* Au7 Ba2 Bi1 (P-4m2): r²SCAN mean Ba Bader volume 26.1 Å³, mean Au Bader volume 24.8 Å³, mean Bi Bader volume 26.9 Å³
* Br2 Cl6 Cr1 Li5 (Cmmm): r²SCAN+U mean Li Bader volume 3.7 Å³, mean Cr Bader volume 9.5 Å³, mean Br Bader volume 32.9 Å³, mean Cl Bader volume 30.9 Å³
* TiAt2 (P-3m1): r²SCAN+rVV10 mean Ti Bader volume 14.4 Å³, mean At Bader volume 47.0 Å³
* P1 S4 Y1 (P-1): r²SCAN+rVV10 mean Y Bader volume 14.6 Å³, mean P Bader volume 9.9 Å³, mean S Bader volume 29.2 Å³
* Fe1 Ir5 Mg2 Si2 (P4/mbm): r²SCAN mean Mg Bader volume 5.4 Å³, mean Fe Bader volume 10.2 Å³, mean Ir Bader volume 22.0 Å³, mean Si Bader volume 7.9 Å³
* Mo1 Ni6 Rh1 (Fmmm): r²SCAN mean Mo Bader volume 12.6 Å³, mean Ni Bader volume 10.8 Å³, mean Rh Bader volume 14.3 Å³
* Bi1 Cs1 I8 Mn2 (R-3): r²SCAN+U+rVV10 mean Cs Bader volume 44.0 Å³, mean Bi Bader volume 24.5 Å³, mean Mn Bader volume 16.6 Å³, mean I Bader volume 50.3 Å³
* Hf2 Sb1 Zn1 (P21/m): r²SCAN mean Hf Bader volume 16.6 Å³, mean Zn Bader volume 18.9 Å³, mean Sb Bader volume 27.9 Å³
* La3 Pd6 Zn2 (Im-3m): r²SCAN mean La Bader volume 25.1 Å³, mean Pd Bader volume 19.4 Å³, mean Zn Bader volume 16.8 Å³
* Ag6 Sn1 Te4 (Fmm2): r²SCAN+rVV10 mean Ag Bader volume 20.0 Å³, mean Sn Bader volume 25.9 Å³, mean Te Bader volume 32.4 Å³
* Hf5 Zr1 (P-62m): r²SCAN mean Hf Bader volume 23.1 Å³, mean Zr Bader volume 19.7 Å³
* Hf2 N2 O1 (P21/c): r²SCAN mean Hf Bader volume 10.4 Å³, mean O Bader volume 11.1 Å³, mean N Bader volume 13.2 Å³
* Ba1 Co4 O12 Sb2 (I4/m): r²SCAN+U mean Ba Bader volume 24.4 Å³, mean Co Bader volume 7.2 Å³, mean Sb Bader volume 9.0 Å³, mean O Bader volume 11.7 Å³
* Cu1 Ni1 Zn1 (I4mm): r²SCAN mean Ni Bader volume 11.7 Å³, mean Cu Bader volume 11.7 Å³, mean Zn Bader volume 11.4 Å³
* Fe1 Pd2 Pt3 (Cmmm): r²SCAN mean Fe Bader volume 9.5 Å³, mean Pd Bader volume 14.2 Å³, mean Pt Bader volume 16.9 Å³
* F6 Ti1 Tl1 V1 (C2/c): r²SCAN+U mean Tl Bader volume 32.1 Å³, mean Ti Bader volume 8.2 Å³, mean V Bader volume 10.9 Å³, mean F Bader volume 16.0 Å³